First-principles data

Calculations on a (11-20)-cut slab of W2C (thickness of about 10 Å, with substitution of the outermost W by Mo) with optB88-vdW yield a DOS near E_F (about ±0.2 eV) of 0.637 states/eV per atom.

With HSE12s, we obtain for the (010) surface of GeSiCSn [Pmm2] (13.2 Å film) a DOS near E_F (about ±0.2 eV) of 0.177 states/eV per atom.

With PBEsol, we obtain for a (100) slab of Nb4Pt [C2/m, #12] (thickness t = 19.9 Å) a DOS near E_F (about ±0.2 eV) of 0.972 states/eV per atom.

Calculations on AmCl3 [P63/m] with r²SCAN (remark: doubtful) yield a DOS near E_F (about ±0.2 eV) of 1.100 states/eV per atom and a spin polarisation of the electronic states near the Fermi level of 100 %.